DFT results

1. Ga4As3P (P-43m): DFT (LDA) alloy formation enthalpy from the F-43m parent compounds GaAs and GaP 5.964 meV per atom